First-principles data

formula, space group, system, theory, remark, result
Cd(OH)Cl, P-3m1, -, G0W0 from r²SCAN, -, calculated band gap by G0W0 4.44 eV
eulytine (Bi4Si3O12), -, -, r²SCAN+rVV10, -, energy of formation -2.2 eV per atom
Pr2SeS2, Pnma, -, r²SCAN+rVV10, -, energy of formation -2.4 eV per atom
LiScTe2, P3m1, (0001) surface, r2SCAN meta-GGA, may be polar, surface energy 0.3 J/m²